{"formula": "gas-phase reaction BH2Br → BHBr + H", "xc": "a collision-limit estimate on ωB97M(2)//PBE0-D3(BJ) with Lindemann falloff", "remark": "not checked against measurements", "log10 of the upper limit to the rate constant in s⁻¹ at 300 °C in 100 Pa of N₂": -27.8}
{"formula": "gas-phase reaction WOBr2 → WBr2 + O", "xc": "a collision-limit estimate on ωB97M-V//PBE0-D3(BJ) with Lindemann falloff", "remark": "not checked against measurements; a ground state's spin is unsure", "log10 of the upper limit to the rate constant in s⁻¹ at 300 °C in 100 Pa of N₂": -50.8}
{"formula": "gas-phase reaction NH2CH2CH2NH2 → CH2CH2NH2 + NH2", "xc": "a collision-limit estimate on ωB97M-V//PBE0-D3(BJ) with Lindemann falloff", "remark": "not checked against measurements", "log10 of the upper limit to the rate constant in s⁻¹ at 300 °C in 100 Pa of N₂": -14.0}
{"formula": "gas-phase reaction MeCpH → MeCp + H", "case": "MeCpH: 1-methylcyclopentadiene", "xc": "a collision-limit estimate on PBE0-D3(BJ) with Lindemann falloff", "remark": "not checked against measurements", "log10 of the upper limit to the rate constant in s⁻¹ at 300 °C in 100 Pa of N₂": -12.4}
{"formula": "the gas-phase reaction cyclo[C(CH(CH3)2)CH2CH2CH(CH3)CH2CH] → cyclo[C(CH(CH3)2)CH2CH2CH(CH3)CHCH] + H", "xc": "a collision-limit estimate on ωB97M-V//PBE0-D3(BJ) with Lindemann falloff", "remark": "not checked against measurements", "log10 of the upper limit to the rate constant in s⁻¹ at 300 °C in 100 Pa of N₂": -14.9}
{"formula": "gas-phase reaction Cu(hfac)2 → Cu(hfac) + hfac", "case": "hfac: hexafluoroacetylacetonate", "xc": "a collision-limit estimate on PBE0-D3(BJ) with Lindemann falloff", "remark": "not checked against measurements", "log10 of the upper limit to the rate constant in s⁻¹ at 300 °C in 100 Pa of N₂": -7.7}
{"formula": "gas-phase reaction Rh(EtCp)(cod) → Rh(cod) + EtCp", "case": "cod: 1,5-cyclooctadiene", "xc": "a collision-limit estimate on ωB97M-V//PBE0-D3(BJ) with Lindemann falloff", "remark": "not checked against measurements; unsure, as CCSD(T) disagrees", "log10 of the upper limit to the rate constant in s⁻¹ at 300 °C in 100 Pa of N₂": -13.8}
{"formula": "gas-phase reaction Sc(N(CH3)2)3 → Sc(N(CH3)2)2 + N(CH3)2", "xc": "a collision-limit estimate on PBE0-D3(BJ) with Lindemann falloff", "remark": "not checked against measurements", "log10 of the upper limit to the rate constant in s⁻¹ at 300 °C in 100 Pa of N₂": -11.6}
{"formula": "the gas-phase reaction Si(CH3)3(OC(CH3)(CHC(CH3)(O))) → Si(CH3)3(OC(CH2)(CHC(CH3)(O))) + H", "xc": "a collision-limit estimate on r2SCAN-D4//PBE0-D3(BJ) with Lindemann falloff", "remark": "not checked against measurements", "log10 of the upper limit to the rate constant in s⁻¹ at 300 °C in 100 Pa of N₂": -15.4}
{"formula": "gas-phase reaction AlH2(hfac) → AlH2 + hfac", "case": "hfac: hexafluoroacetylacetonate", "xc": "a collision-limit estimate on ωB97M(2)//PBE0-D3(BJ) with Lindemann falloff", "remark": "not checked against measurements", "log10 of the upper limit to the rate constant in s⁻¹ at 300 °C in 100 Pa of N₂": -32.3}
{"formula": "gas-phase reaction CH3CH2NHCH3 → CH3CH2NH + CH3", "xc": "a collision-limit estimate on ωB97M-V//PBE0-D3(BJ) with Lindemann falloff", "remark": "not checked against measurements", "log10 of the upper limit to the rate constant in s⁻¹ at 300 °C in 100 Pa of N₂": -12.3}
{"formula": "the gas-phase reaction Al(CH3)Br2 → Al(CH3)Br + Br", "xc": "a collision-limit estimate on ωB97M-V//PBE0-D3(BJ) with Lindemann falloff", "remark": "not checked against measurements", "log10 of the upper limit to the rate constant in s⁻¹ at 300 °C in 100 Pa of N₂": -21.4}
{"formula": "the gas-phase reaction Al(CH3CH(CH3)O)I2 → Al(CH3CHO)I2 + CH3", "xc": "a collision-limit estimate on ωB97M(2)//PBE0-D3(BJ) with Lindemann falloff", "remark": "not checked against measurements", "log10 of the upper limit to the rate constant in s⁻¹ at 300 °C in 100 Pa of N₂": -14.7}
{"formula": "the gas-phase reaction MoF3 → MoF2 + F", "xc": "a collision-limit estimate on ωB97M-V//PBE0-D3(BJ) with Lindemann falloff", "remark": "not checked against measurements", "log10 of the upper limit to the rate constant in s⁻¹ at 300 °C in 100 Pa of N₂": -34.0}
{"formula": "gas-phase reaction Si3H8 → SiH3SiH + SiH4", "xc": "a collision-limit estimate on ωB97M-V//PBE0-D3(BJ) with Lindemann falloff", "remark": "not checked against measurements", "log10 of the upper limit to the rate constant in s⁻¹ at 300 °C in 100 Pa of N₂": -2.4}
{"formula": "the gas-phase reaction SiH3OCH(CH3)2 → SiH3OCHCH3 + CH3", "xc": "a collision-limit estimate on ωB97M-V//PBE0-D3(BJ) with Lindemann falloff", "remark": "not checked against measurements", "log10 of the upper limit to the rate constant in s⁻¹ at 300 °C in 100 Pa of N₂": -13.8}
{"formula": "gas-phase reaction Ru(CH2CHCHCH2)(CO)3 → Ru(CH2CHCHCH2)(CO)2 + CO", "xc": "a collision-limit estimate on PBE0-D3(BJ) with Lindemann falloff", "remark": "not checked against measurements", "log10 of the upper limit to the rate constant in s⁻¹ at 300 °C in 100 Pa of N₂": 2.2}
{"formula": "gas-phase reaction Al(iPr-amd)(C2H5)2 → Al(C2H5)2 + iPr-amd", "case": "iPr-amd: N,N'-diisopropylacetamidinate", "xc": "a collision-limit estimate on ωB97M(2)//PBE0-D3(BJ) with Lindemann falloff", "remark": "not checked against measurements", "log10 of the upper limit to the rate constant in s⁻¹ at 300 °C in 100 Pa of N₂": -26.0}
{"formula": "gas-phase reaction tmeda → CH3N(CH3)CH2CH2 + N(CH3)2", "case": "tmeda: tetramethylethylenediamine", "xc": "a collision-limit estimate on r2SCAN-D4//PBE0-D3(BJ) with Lindemann falloff", "remark": "not checked against measurements", "log10 of the upper limit to the rate constant in s⁻¹ at 300 °C in 100 Pa of N₂": -4.2}
{"formula": "gas-phase reaction NHCHCHNH → NHCHCNH + H", "xc": "a collision-limit estimate on r2SCAN-D4//PBE0-D3(BJ) with Lindemann falloff", "remark": "not checked against measurements", "log10 of the upper limit to the rate constant in s⁻¹ at 300 °C in 100 Pa of N₂": -15.6}
{"formula": "gas-phase reaction RhO2 → RhO + O", "xc": "a collision-limit estimate on ωB97M-V//PBE0-D3(BJ) with Lindemann falloff", "remark": "not checked against measurements", "log10 of the upper limit to the rate constant in s⁻¹ at 300 °C in 100 Pa of N₂": -23.4}
{"formula": "gas-phase reaction MoCp2Cl2 → MoCp2Cl + Cl", "xc": "a collision-limit estimate on ωB97M-V//PBE0-D3(BJ) with Lindemann falloff", "remark": "not checked against measurements", "log10 of the upper limit to the rate constant in s⁻¹ at 300 °C in 100 Pa of N₂": -7.8}
{"formula": "gas-phase reaction CHCCCH → CHCCC + H", "xc": "a collision-limit estimate on r2SCAN-D4//PBE0-D3(BJ) with Lindemann falloff", "remark": "not checked against measurements", "log10 of the upper limit to the rate constant in s⁻¹ at 300 °C in 100 Pa of N₂": -30.2}
{"formula": "gas-phase reaction Al(C2H5)F2 → Al(CH2)F2 + CH3", "xc": "a collision-limit estimate on PBE0-D3(BJ) with Lindemann falloff", "remark": "not checked against measurements", "log10 of the upper limit to the rate constant in s⁻¹ at 300 °C in 100 Pa of N₂": -12.8}
{"formula": "gas-phase reaction WO2F → WOF + O", "xc": "a collision-limit estimate on CCSD(T)//PBE0-D3(BJ) with Lindemann falloff", "remark": "not checked against measurements", "log10 of the upper limit to the rate constant in s⁻¹ at 300 °C in 100 Pa of N₂": -48.0}
{"formula": "the gas-phase reaction SiCl3OCH3 → SiCl3OCH2 + H", "xc": "a collision-limit estimate on r2SCAN-D4//PBE0-D3(BJ) with Lindemann falloff", "remark": "not checked against measurements", "log10 of the upper limit to the rate constant in s⁻¹ at 300 °C in 100 Pa of N₂": -18.3}
{"formula": "gas-phase reaction SiHBr3 → SiHBr2 + Br", "xc": "a collision-limit estimate on PBE0-D3(BJ) with Lindemann falloff", "remark": "not checked against measurements", "log10 of the upper limit to the rate constant in s⁻¹ at 300 °C in 100 Pa of N₂": -18.0}
{"formula": "gas-phase reaction AlH(CH3)F → AlH(CH3) + F", "xc": "a collision-limit estimate on r2SCAN-D4//PBE0-D3(BJ) with Lindemann falloff", "remark": "not checked against measurements", "log10 of the upper limit to the rate constant in s⁻¹ at 300 °C in 100 Pa of N₂": -42.6}
{"formula": "the gas-phase reaction Zn(C2H5)(dmap) → Zn(dmap) + C2H5", "case": "dmap: 1-dimethylamino-2-propoxide", "xc": "a collision-limit estimate on PBE0-D3(BJ) with Lindemann falloff", "remark": "not checked against measurements", "log10 of the upper limit to the rate constant in s⁻¹ at 300 °C in 100 Pa of N₂": -5.1}
{"formula": "gas-phase reaction Al(C2H5)2(EtCp) → Al(C2H5)2(CH3) + cyclo[C(CH2)CHCHCHCH]", "xc": "transition-state theory on CCSD(T)//PBE0-D3(BJ) with Lindemann falloff", "remark": "the same calculation in ωB97M-V missed its lab check on main-group rates; a bond opens before this saddle, over an unknown barrier", "log10 of the upper limit to the rate constant in s⁻¹ at 300 °C in 100 Pa of N₂": -4.7}
{"formula": "gas-phase reaction WO2F2 → WOF2 + O", "xc": "a collision-limit estimate on ωB97M(2)//PBE0-D3(BJ) with Lindemann falloff", "remark": "not checked against measurements; the products need a change of spin", "log10 of the upper limit to the rate constant in s⁻¹ at 300 °C in 100 Pa of N₂": -45.0}
{"formula": "gas-phase reaction cyclo[C(CH2CH3)(SiH3)CHCHCHCH] → cyclo[C(SiH3)CHCHCHCH] + C2H5", "xc": "a collision-limit estimate on ωB97M(2)//PBE0-D3(BJ) with Lindemann falloff", "remark": "not checked against measurements", "log10 of the upper limit to the rate constant in s⁻¹ at 300 °C in 100 Pa of N₂": -6.8}